Compound, System, Functional, Remark, "Surface segregation energy from a substitutional site in bulk Al, solute at its most stable site on either fracture surface (negative if bound) [eV]"
Pb segregated at the Σ5 (210)[001] symmetric tilt grain boundary in fcc Al, 1 solute atom per 0.89 nm², r²SCAN, not checked against measurements, -2.41